Computed values

Calculations on θ-CuAl2 (101)[010] STGB containing Cl substituted for Cu (segregant areal density 1.08 nm^-2) with RPBE (remark: not checked against measurements; a lower structure of the clean boundary exists) yield a segregation energy relative to the equivalent site in bulk CuAl2 (negative if bound), most stable site of -1.33 eV.